DFT results

formula; symmetry; system; theory; migration barrier in all three directions [eV]
CdZn₄Se₅ (cadmium zinc selenide); R3m; Se interstitial migration, path: the easiest that leads in all three directions; r²SCAN on a learned potential's paths; 0.64
Co₅Ge₃ (cobalt germanide); C2/c; Co vacancy migration, path: the easiest that leads in all three directions; r²SCAN on a learned potential's paths; 1.59